Simulation summary

CsCl-type IrAl(110) with one adsorbed O atom per cell, 101 Å² surface cell / r2SCAN (remark: not checked against measurements; a wider cell would probably scatter more) / k∥-conserving fraction of electron reflection: 0.87 / share of reflected electrons that change band: 0.06
the reaction CHCHCHCHC* → CHCHCHC* + CH* on Ru/Si-terminated CsCl-type RuSi(110) / harmonic transition-state theory on rev-vdW-DF2 (remark: this method missed its lab check on barriers; a lower minimum than the products' lies just after the saddle) / log10 of the reverse rate constant in s⁻¹ at 300 °C, per site at unit coverages: 9.2
3C-SiC (space group F-43m) doped with 1.8×10²¹ cm⁻³ N occupying 3.7% of the C sites, neutral dopants in a periodic supercell, undoped r2SCAN lattice parameters, without SOC / HSE06 on r²SCAN geometries (remark: not checked against measurements) / EF − E_CBM: 0.722 eV
Rh(111) (clean surface), C atom (bonded to 3 C and Ru; C-C 1.43 to 1.49 Å, C-Ru 2.21 Å) of intact adsorbed Ru(EtCp)2, areal coverage of 1.01 per square nanometer / RPBE ΔSCF on r²SCAN+rVV10 geometries (remark: its lab check passed, but had no case like this; partly dissociated, with a bond stretched by over 18%) / carbon 1s electron binding energy below the Fermi level after calibration against a single experimental peak: 284.66 eV
gaseous SiOF(OH), name: fluoro(hydroxo)oxosilicon / ωB97M-V//ωB97X-D3(BJ) / O 2p character of the orbital vacated on vertical ionization: 90 % / Si 3p character of the orbital vacated on vertical ionization: 6 % / root-mean-square (RMS) radius of the orbital from which the electron is removed in vertical ionization: 1.1 Å
nitrided SiO₂ layer on the basal faces of 4H-SiC, added C atom (bonded to 4 C at 1.63 to 1.69 Å; 5.8 Å into the 4H-SiC from the interface at the Si face (0001) of 4H-SiC) at C on Si's site (charge 0; 5.8 Å into the 4H-SiC from the interface at the Si face (0001) of 4H-SiC) in a stack / r²SCAN ΔSCF on HSE06 geometries (remark: atoms' shifts narrowly missed their lab check; one small model of the interface) / ΔBE(C 1s) vs. the interior average of defect-free 4H-SiC: 3.29 eV
methylated amorphous SiO₂ with 2.8 Si-CH₃/nm² and 1.4 OH/nm² (model of SiOCH), (diethylamino)trimethylsilane adsorbed, 1.45 nm² slab cell, gas phase at 10 Pa / transition-state theory on optB88-vdW//r²SCAN+rVV10 (remark: not checked against measurements; one patch of a glass that a learned potential made; the slab may have a lower form) / log10 of the equilibrium fractional coverage by the intact molecule at 250 °C, ignoring reactions: -5.4
diamond (C), complex of substitutional N and substitutional O (N_C–O_C), +1 charge state, C_3v configuration / HSE06 at r²SCAN's lattice / average distance between the defect N atom and 3 neighboring C atoms: 1.455 Å / average distance between the defect O atom and 3 neighboring C atoms: 1.505 Å
the gas-phase dissociative ionization e⁻ + SiOF2 → SiOF + F⁺ + 2 e⁻ / CCSD(T)//ωB97X-D3(BJ) (remark: not checked against measurements) / thermochemical onset at 0 K: 23.55 eV
β-Si₃N₄, Pd-on-Si substitution (Pd_Si), net magnetization 1 μB (q = +1), 2 μB (q = 0) / HISS (remark: the spin is unsure; such values missed their lab check) / emission bandwidth at 0 K for electron capture by a center of charge +1: 0.48 eV
bare W(110) slab, H2O adsorbed on a full inhibitor layer of hexafluoroacetylacetone (enol) (bound by Hhfac → C5HO2F6* + ½ H2; 2.0 per nm²), surface cell area 1.48 nm² / transition-state theory on rev-vdW-DF2//r²SCAN+rVV10 (remark: r2SCAN+rVV10 missed its lab check on layers' densities and losses) / Arrhenius activation energy of molecular desorption at 250 °C: 0.89 eV / log10 of the rate constant for non-dissociative desorption in s⁻¹ at 150 °C: 5.6 / log10 of the rate constant for non-dissociative desorption in s⁻¹ at 250 °C: 7.6 / log10 of the rate constant for non-dissociative desorption in s⁻¹ at 350 °C: 9.0 / log10 of the rate constant for non-dissociative desorption in s⁻¹ at 450 °C: 9.9
CN adlayer on the Ni(111) surface, supercell area of 0.85 nm² / RPBE//rev-vdW-DF2 (remark: not checked against measurements) / E_f/adsorbate (mean) at 1.2 per nm², gas references CH₄, NH₃ and H₂: 2.84 eV / E_f/adsorbate (mean) at 2.4 per nm², gas references CH₄, NH₃ and H₂: 2.87 eV / E_f/adsorbate (mean) at 3.5 per nm², gas references CH₄, NH₃ and H₂: 2.88 eV / E_f/adsorbate (mean) at 4.7 per nm², gas references CH₄, NH₃ and H₂: 2.92 eV / E_f/adsorbate (mean) at 11.8 per nm², gas references CH₄, NH₃ and H₂: 3.71 eV
gas-phase reaction Ru(CO)3(tBu-dad) → Ru(CO)2(tBu-dad) + CO, tBu-dad: 1,4-di-tert-butyl-1,4-diazabutadiene / a collision-limit estimate on ωB97M(2)//PBE0-D3(BJ) (remark: not checked against measurements; the functionals disagree widely; a ground state's spin is unsure) / upper limit of log10 k∞ (k∞ in s⁻¹) at 200 °C: -0.5 / upper limit of log10 k∞ (k∞ in s⁻¹) at 300 °C: 2.8 / upper limit of log10 k∞ (k∞ in s⁻¹) at 400 °C: 5.1
Si vacancy near the interface of SiO2 on Si(001) under 1.5% biaxial compression, Δz = 7.7 Å into Si from interface 1, site with coordination 4 (all Si) / TASK (remark: one site in one model; the same calculation in HSE06 missed its lab check) / U_eff (q = +1): 0.26 eV / U_eff (q = 0): 0.58 eV / U_eff (q = -1): 0.36 eV
rutile TiO₂ with 2 Al_Ti and 1 V_O per 8-f.u. cell, (110) film with in-plane lattice fixed to MoO₂, most favorable arrangement found, P1 symmetry, a ≤ b in the ideal rutile frame / PBEsol on r²SCAN+rVV10 geometries (remark: not checked against measurements) / mean Born dynamical charge of oxygen in the a direction: -2.39 e / average Born effective charge of O along the b axis: -2.36 e / mean Z*cc(O): -3.07 e
gaseous ZnMe(SMe), name: (methanethiolato)(methyl)zinc / ωB97M-V//ωB97X-D3(BJ) (remark: not checked against measurements; the ion is at best metastable) / electron affinity E(optimized neutral) − E(optimized anion): -0.02 eV / VDE (anion): 0.92 eV